DFT results

compound & symmetry & theory & result \\
\hline
tetragonal TaMo$_7$ & P4/mmm & r²SCAN & bulk modulus B 265 GPa \\
Sc2Zr3Sb3 & P63/mcm & r²SCAN & resistivity–mean free path product along the worst axis 33.2 ×10⁻¹⁶ Ω m² \\
monoclinic KUTiO$_5$ & C2/c & r2SCAN+U shifted to the HSE06 gap & photon energy hν at the 1 per micron onset of direct absorption 5.13 eV; calculated excess of the optical onset over the energy gap 1.32 eV; photon energy hν at the 10 per micron onset of direct absorption 5.34 eV; α$_{dir}$(589 nm) 0.00 per μm; maximum theoretical PV efficiency for a 0.5-micrometer-thick absorber (direct absorption only) 0.0 % \\
rhombohedral RbBe$_2$CrF$_8$ & R$\bar{3}$ & HSE06 & calculated energy band gap 6.05 eV \\
tetragonal BiScNbO$_6$ & P4$_2$nm & r²SCAN & Bi 6s electron count per atom (filled states) 1.4; band center ε_6s − E$_F$ of occupied Bi states -8.58 eV; Bi 6p electron count per atom (filled states) 1.1; band center ε_6p − E$_F$ of occupied Bi states -4.97 eV; Sc 3d electron count per atom (filled states) 1.1; band center ε_3d − E$_F$ of occupied Sc states -3.72 eV \\
orthorhombic sodium nickel trifluoride & Cmcm & r2SCAN+U & principal EFG component V$_{zz}$ at the Na site 0.33 ×10²¹ V/m²; electric field gradient asymmetry η at the sodium nucleus 0.91; magnitude of e²qQ/h at the Na site 0.831 MHz; highest NQR transition frequency for Na 0.469 MHz; principal EFG component V$_{zz}$ at the Ni site -1.65 ×10²¹ V/m²; electric field gradient asymmetry η at the nickel nucleus 0.33 \\
tetragonal BaRh$_2$GaP & I4mm & r²SCAN & elastic constant C$_{11}$ 167 GPa; elastic constant C$_{12}$ 72.0 GPa; elastic constant C$_{13}$ 47.1 GPa; elastic constant C$_{33}$ 71.1 GPa; elastic constant C$_{44}$ 42.0 GPa; elastic constant C$_{66}$ 79.3 GPa \\
cubic BaSr$_3$Te$_4$ & Pm$\bar{3}$m & r2SCAN+rVV10 & minimum barium–tellurium bond distance d$_{min}$ 3.38 Å; minimum strontium–tellurium bond distance d$_{min}$ 3.38 Å \\
monoclinic Mg$_6$In$_2$Al & C2/c & r²SCAN & orbital-resolved DOS at E$_F$ for In 5s (eV⁻¹ per In atom) 0.088; orbital-resolved DOS at E$_F$ for In 5p (eV⁻¹ per In atom) 0.56; orbital-resolved DOS at E$_F$ for Al 3p (eV⁻¹ per Al atom) 0.60 \\
orthorhombic MnNiAs$_2$ & Pmn2$_1$ & r²SCAN & principal EFG component V$_{zz}$ at the Mn site 2.58 ×10²¹ V/m²; electric field gradient asymmetry η at the manganese nucleus 0.86; magnitude of e²qQ/h at the Mn site 20.6 MHz; highest NQR transition frequency for Mn 5.56 MHz; principal EFG component V$_{zz}$ at the Ni site -1.56 ×10²¹ V/m²; electric field gradient asymmetry η at the nickel nucleus 0.17 \\
triclinic Sr$_2$Cu(HSeO$_3$)$_2$(SeO$_3$)$_2$ & P$\bar{1}$ & r2SCAN+U & mean atomic spin moment of copper including its induced spin density 1 μ_B \\
cubic SrLa$_2$Se$_4$ & Fd$\bar{3}$m & r2SCAN+rVV10 & slope of E$_g$ versus pressure -26.6 meV/GPa; calculated volumetric deformation potential of the energy gap 1.20 eV; calculated direct band gap deformation potential ∂E$_g$,dir/∂ln V 1.03 eV; bulk modulus B 45.0 GPa \\